Computed values

r2SCAN-D4//ωB97X-D3(BJ) predicts that the gas-phase DI channel e⁻ + GeHFCl → 2e⁻ + GeFCl⁺ + H (remark: not checked against measurements) has a thermochemical threshold energy at 0 K of 11.87 eV.

PBE0-D3(BJ)//ωB97X-D3(BJ) predicts that the gas-phase ion-pair formation e⁻ + InMe3(SMe2) → InMe2(SMe2)⁺ + CH3⁻ + e⁻ (remark: not checked against measurements) has a thermochemical threshold energy at 0 K of 7.76 eV.